DFT results

Q: What does Stillinger-Weber (force field) give for Cd2HgTe4Zn (Cm, No. 8) (remark: without LO-TO splitting)?
A: The ω_max(Γ) is 256 cm^-1.

Task: estimate the DFT-HSE06 result for Co2Ge2Lu (I4/mmm, No. 139) (+3% uniaxial strain along [001], other dimensions held) (remark: without LO-TO splitting).
Answer: ω_max(Γ) 315 cm^-1

Task: estimate the DFT (LDA) result for Cu2GeSiZr (Cmcm, No. 63).
Answer: density of states within about 0.4 eV of the Fermi energy 0.270 states/eV per atom and ΔH_mix relative to ZrCu2Si2 (I4/mmm) and ZrCu2Ge2 (I4/mmm) 5.669 meV atom⁻¹

Q: What does MACE-MPA-0 (machine-learned potential) give for CrV4 (R-3m, No. 166)?
A: The mean atomic volume is 12.9 Å^3/atom.

Task: estimate the HSE12 result for Rh2As (Fm-3m).
Answer: calculated band gap 0.00 eV

Task: estimate the DFT-HSE06 result for stannite Cu2GeS4Zn (+1.6% uniaxial strain along [001]) (remark: without LO-TO splitting).
Answer: ω_max(Γ) 387 cm^-1

Task: estimate the r2SCAN+SOC result for AgInSn (P4/nmm, No. 129).
Answer: mean atomic volume 23.1 Å^3/atom

Q: What does LC-ωPBE give for LiInGeF6 (P312)?
A: The bulk modulus is 27 GPa.